{"formula": "single Co adatom on a free-standing pristine 1T-ZrS2 monolayer", "case": "adsorbed state, relaxed", "xc": "r2SCAN+rVV10", "remark": "the spin state depends on the k-mesh", "Co magnetic moment (Hirshfeld) [μ_B]": 1.89, "net magnetic moment (spin) [μ_B]": 3}